Computed values

| Compound | Symmetry | Method | Calculated min. direct gap (G0W0, incl. SOC) [eV] | Lowest direct bandgap relative to the fundamental bandgap (one-shot GW with spin-orbit interaction) [eV] |
|---|---|---|---|---|
| zinc-blende aluminum phosphide | - | G0W0@r2SCAN | 4.48 | 1.84 |
| SiBr2Cl | C2/m | G0W0@r2SCAN (with r2SCAN's spin-orbit coupling added) | 7.23 | 0.00 |
| Ga4GeSb2Te | I-4 | G0W0@r2SCAN (with r2SCAN's spin-orbit coupling added) | 0.80 | 0.00 |
| ordered Sc2Se0.5S2.5 | C2/m | G0W0@r2SCAN (with r2SCAN's spin-orbit coupling added) | 1.49 | 0.00 |
| defect chalcopyrite HgAl2Se4 | I-4 | G0W0@r2SCAN (with r2SCAN's spin-orbit coupling added) | 2.81 | 0.00 |
| ordered ZnSiAs0.5P1.5 | C2 | G0W0@r2SCAN (with r2SCAN's spin-orbit coupling added) | 2.03 | 0.00 |
| BaMgO2 | P3121 | G0W0@r2SCAN (with r2SCAN's spin-orbit coupling added) | 5.56 | 0.10 |
| KAsSe2 | Cc | G0W0@r2SCAN (with r2SCAN's spin-orbit coupling added) | 2.87 | 0.11 |
| LiMgAlSe3 | Cc | G0W0@r2SCAN (with r2SCAN's spin-orbit coupling added) | 4.67 | 0.00 |
| orthorhombic perovskite calcium hafnate | - | G0W0@r2SCAN (with r2SCAN's spin-orbit coupling added) | 6.81 | 0.00 |
| aluminum nitride (AlN) | - | G0W0@r2SCAN | 6.37 | 0.00 |
| Ba4Hf3S10 | I4/mmm | G0W0@r2SCAN (with r2SCAN's spin-orbit coupling added) | 2.07 | 0.30 |
| CaSn2O3 | Pnma | G0W0@r2SCAN (with r2SCAN's spin-orbit coupling added) | 2.83 | 0.11 |
| Mg2InPN4 | Pmn21 | G0W0@r2SCAN (with r2SCAN's spin-orbit coupling added) | 3.66 | 0.03 |
| InSbS4 | P2/m | G0W0@r2SCAN (with r2SCAN's spin-orbit coupling added) | 1.59 | 0.35 |
| CdAl2GeN4 | Pmn21 | G0W0@r2SCAN (with r2SCAN's spin-orbit coupling added) | 3.83 | 0.13 |
| ordered Hg0.5Cd0.5Te | P-4m2 | G0W0@r2SCAN (with r2SCAN's spin-orbit coupling added) | 0.49 | 0.00 |
| chalcopyrite silver aluminum selenide | - | G0W0@r2SCAN (with r2SCAN's spin-orbit coupling added) | 2.60 | 0.00 |
| ordered W0.75Mo0.25Se2 | P-6m2 | G0W0@r2SCAN (with r2SCAN's spin-orbit coupling added) | 1.51 | 0.20 |
| YBiTe3 | R3m | G0W0@r2SCAN (with r2SCAN's spin-orbit coupling added) | 0.38 | 0.00 |
| Ba2Hf3S8 | C2/m | G0W0@r2SCAN (with r2SCAN's spin-orbit coupling added) | 3.17 | 0.07 |
| Ba3Rh(CN)3 | P63/m | G0W0@r2SCAN (with r2SCAN's spin-orbit coupling added) | 1.87 | 0.58 |
| CsZnP | P63/mmc | G0W0@r2SCAN (with r2SCAN's spin-orbit coupling added) | 1.66 | 0.32 |
| MgZr2O5 | Cmcm | G0W0@r2SCAN (with r2SCAN's spin-orbit coupling added) | 7.01 | 0.12 |